rock-salt SnAs (Fm3̄m, No. 225) was studied in MACE-MPA-0 (machine-learned potential) (remark: without LO-TO splitting), where its highest optical phonon frequency at Γ equals 90 cm⁻¹.
K₂PbTiO₄ (I4̄m2, No. 119) was studied in PBE (remark: doubtful), where its electron effective mass m* equals 1.11 m₀.
Within RPBE, YScN₂ (P4/mmm, No. 123) is found to have a compression modulus of 165 GPa.
YGa₃ (Pm3̄m, No. 221) was studied in PBEsol (remark: doubtful), where its ⟨vF⟩ equals 7.764 10⁵ m/s.
Within revTPSS, ordered CaBr₁.₅Cl₀.₅ (Pm, No. 6) (+2.4% uniaxial strain along [001], other dimensions held) is found to have an electron effective mass m* of 0.74 m₀.
Sr₃NdV₄O₁₂ (Cm, No. 8) was studied in PBE+U, where its atomic volume equals 12.0 Å³/atom.
NbMo₃N₄ (P6̄m2, No. 187) was studied in PBEsol, where its density ρ equals 9.056 g/cm3, its mean NN distance equals 2.159 Å, its lattice parameter a equals 2.856 Å, its lattice parameter c equals 11.34 Å and its ⟨d⟩ from the Nb site to its 6 NNs equals 2.182 Å.
ZrTiSn₂Te₈ (P2/m, No. 10) was studied in PBE+D3(BJ), where its d_min(Ti–first shell) equals 2.745 Å and its maximum distance from Ti to its first-shell neighbors equals 2.779 Å.
Within PBEsol, Y₂ScBN₄ (P2/m, No. 10) (remark: doubtful: the gap is so narrow that the bands may be crossed or inverted) is found to have a theoretical minimum direct band gap of 0.189 eV.
Mg₃Sb₂ (P3̄m1, No. 164) (+1.6% uniaxial strain along [0001], other dimensions held) was studied in PET-OMat-S (machine-learned potential) (remark: without LO-TO splitting), where its highest optical phonon frequency at Γ equals 234 cm⁻¹.
A sheet of NiO was studied in HSE03 (remark: doubtful: the run may have ended in a false, metastable or unconverged electronic or spin state), where its theoretical VBM–CBM gap equals 0.00 eV.
CaTiMoO₆ (P312, No. 149) (-1% uniaxial strain along [0001]) was studied in r2SCAN, where its atomic volume equals 12.5 Å³/atom.
Mg₂TiGeO₆ (R3, No. 146) was studied in rigid-ion Morse (force field), where its C44 equals 59.90 GPa, its polycrystalline Poisson's ratio ν (Hill average) equals 0.292, its speed of sound (longitudinal, polycrystalline) equals 8.190 km s⁻¹, its isotropic aggregate VS equals 4.437 km s⁻¹ and its θD^el equals 678.8 K.
PbCdI4 (P3m1) (+1.2% biaxial strain in the (0001) plane) was studied in PBE+D3(BJ) (remark: without LO-TO splitting), where its highest optical phonon frequency at Γ equals 133 cm⁻¹.
ordered WS₁.₅Se₀.₅ (P3̄m1, No. 164) was studied in PBE+D3(BJ), where its formation enthalpy equals -0.84 eV atom⁻¹.
Hf2GeSiO8 (Cmm2) was studied in LAK (remark: doubtful: it includes the strain energy of another functional's geometry), where its formation enthalpy equals -3.03 eV atom⁻¹.
Within MACE-MPA-0+D3(BJ) (machine-learned potential), Mo2S3Se (P-3m1) (P-3m1 order with 20% unlike pairs) is found to have a formation enthalpy of -0.91 eV atom⁻¹.
Within r2SCAN, ordered Mg₀.₅Zn₀.₅O (Cm, No. 8) (remark: doubtful) is found to have a harmonic mean of the directional hole effective masses of 1.166 m₀.
Pb₃C₂Ge (Cm, No. 8) was studied in PBE+D3, where its atomic volume equals 22.9 Å³/atom.
double perovskite Ba₂YBiO₆ (on the lattice of Ba2YNbO6) was studied in LDA, where its theoretical minimum direct band gap equals 2.573 eV.
As measured, HfO2 (phase not stated) has a density of 10.2 g/cm³. HfO2 (P42/nmc) was studied in PBEsol, where its lattice parameter a equals 3.570 Å, its lattice parameter c equals 5.141 Å, its density ρ equals 10.67 g/cm3, its mean NN distance equals 2.076 Å, its d_min(O–first shell) equals 2.076 Å and its maximum distance from O to its first-shell neighbors equals 2.571 Å.
Within PBE, SnGeSi4N8 (Pm) (+1% biaxial strain in the (001) plane, other dimensions held) is found to have an energy difference ΔE with respect to the unstrained lattice of 3.121 meV per atom and an average of the two in-plane principal stresses (tension taken as positive) of 4.277 GPa.
Within SevenNet-0 (machine-learned potential), RuNbO₄ (Cmmm, No. 65) (-1% biaxial strain in the (001) plane) is found to have an energy difference ΔE with respect to the unstrained lattice of 1.434 meV per atom and an average of the two in-plane principal stresses (tension taken as positive) of -1.980 GPa.
Sn₂Ge₃SSe₄ (Cm, No. 8) was studied in r2SCAN, where its atomic volume equals 25.0 Å³/atom.